Within optB88-vdW, Nb₂PdS₂Se₄ in C2/m is found to have an average DOS within approximately ±0.4 eV of the Fermi level of 0.211 states/eV per atom.
Within PBEsol, Ta3AlB8 in P6/mmm (remark: doubtful: the average over energy may be far from the value at the Fermi level itself, and can even change the other way) is found to have an average DOS within approximately ±0.4 eV of the Fermi level of 0.234 states/eV per atom.
The point defect Ga_Si in AuSrSi in P6̄m2 (1 in 8) was studied in PBEsol+SOC, where its average DOS within approximately ±0.4 eV of the Fermi level equals 0.543 states/eV per atom.
Within PBEsol, the point defect Ga_Sn (next to 2 Si and 2 Sn) in Sn₂GeSi₁₁ in P1 (1 in 4) is found to have an average DOS within approximately ±0.4 eV of the Fermi level of 0.065 states/eV per atom.
Within r2SCAN, Al4Hf2ZrC6 in R-3m is found to have an average DOS within approximately ±0.4 eV of the Fermi level of 0.119 states/eV per atom.
Bi substituting for Zr (8-fold site) in Mn5Si3-type Zr5Si3 in P63/mcm (10% Bi) was studied in HSE06, where its average DOS within approximately ±0.4 eV of the Fermi level equals 0.501 states/eV per atom.
Within HSE06, Zr4C3P in P63/mmc is found to have an average DOS within approximately ±0.4 eV of the Fermi level of 0.157 states/eV per atom.
Within BEEF-vdW, the point defect Hg_Al (site 1 of 2) in Zr₂Al₄C₅ in R3̄m (25% Hg) is found to have an average DOS within approximately ±0.4 eV of the Fermi level of 0.208 states/eV per atom.